{"formula": "C_i near SiO₂/4H-SiC on the polar (0001) and (0001̄) faces (model 3)", "case": "Si-face (0001) 4H-SiC/a-SiO₂ interface 1, 4.9 Å on the SiO₂ side, bonded to 1 O + 1 Si in the +2 state and to 1 O + 2 Si in the -1 state", "xc": "TASK", "remark": "one site in one model; shallow levels aren't counted; includes a wider rearrangement of the stack; the defect moves or rebonds away from this site; its depth differs with its charge", "stable charge state at the VBM of 4H-SiC [e]": 2, "q at E_F = E_CBM (4H-SiC) [e]": -1}